DFT results

Formula  Symmetry  Case  Method  Remark  Result
(001) Be1 Ge1 Te4 Tl2 surface  I$\bar{4}$2m  film thickness 9.8 Å  DFT-HSE06  -  calculated min. direct gap 0.873 eV
As1 Ba3 Na3 Sb2  P$\bar{6}$2m  -  PET-OMat-S (machine-learned potential)  -  compression modulus 27 GPa
Co6 Ru1  R$\bar{3}$m  substitutional nickel impurity at the ruthenium site, x_Ni = 25%  BEEF-vdW  -  density of states within about 0.4 eV of the Fermi energy 1.208 states/eV per atom; spin polarisation near the Fermi level -50.63 %; total magnetization of the cell 39.23 Bohr magnetons; max. atomic spin moment m$_s$ 1.673 Bohr magnetons
MgLaPd4In2  R-3m  (11-20) surface, 11.3 Å film  HSEsol  -  density of states within about 0.2 eV of the Fermi energy 0.399 states/eV per atom
Fe5 Ni2 Pd2 Pt1  P4mm  -  DFT-PBEsol  -  density of states within about 0.4 eV of the Fermi energy 0.808 states/eV per atom; spin polarisation near the Fermi level -49.53 %; Hill-averaged shear modulus G$_H$ 98.79 GPa; E$_{Hill}$ 256.5 GPa; single-crystal elastic constant C11 396.7 GPa; single-crystal elastic constant C12 76.40 GPa
Cd5 Pb1 S3 Se3  Cm  -  r2SCAN0  -  calculated largest E$_g$ near the Fermi energy 2.600 eV; calculated electronic gap between occupied and empty levels 2.600 eV
skippenite (Bi$_2$Se$_2$Te)  R$\bar{3}$m  substitutional silicon impurity at the selenium site, 1 of 14 replaced  DFT (LDA)  doubtful: it includes the strain energy of another functional's geometry  substitution energy 2.13 eV
NaBa4B3N6  Im-3m  -  DD-r2SCANH  -  calculated largest E$_g$ near the Fermi energy 4.138 eV; calculated electronic gap between occupied and empty levels 4.138 eV
BeHgS2  I-42d  Ag substituting for Be, 1 in 8  mBJ  -  max. atomic spin moment m$_s$ 0.195 Bohr magnetons
Cd1 Se4 Y2  I4$_1$/amd  substitutional phosphorus impurity at the selenium site, 1 of 16 replaced  DFT (LDA)  doubtful  total magnetization of the cell 0.268 Bohr magnetons; max. atomic spin moment m$_s$ 0.134 Bohr magnetons
Ir1 Rh1 W2  -  (110) surface slab, ≈8 Å thick, Rh → Ni substitution at the outermost Rh sites  DFT-r2SCAN  -  density of states within about 0.2 eV of the Fermi energy 0.750 states/eV per atom
Pb3 Se4 Sn1  Pmn2$_1$  neutral tin-on-selenium antisite defect (site 2 of 3), vs. pure elements, 32 atoms/cell  DFT-PBEsol  doubtful  formation energy 1.98 eV